Calculated properties

monoclinic Al3GaO6 (space group Cm) was studied in LDA (remark: doubtful: it includes the strain energy of another functional's geometry), where its formation energy per atom equals -3.03 eV per atom. monoclinic InN6Sc2Y3 (space group P2/m) was studied in r²SCAN, where its formation energy per atom equals -1.68 eV per atom. Within SCAN, trigonal As3GaIn2 (space group P3m1) (remark: doubtful: it includes the strain energy of another functional's geometry) is found to have a formation energy per atom of -0.32 eV per atom. W2Se3S (space group Cm) was studied in LDA (remark: doubtful: it includes the strain energy of another functional's geometry), where its formation energy per atom equals -0.71 eV per atom.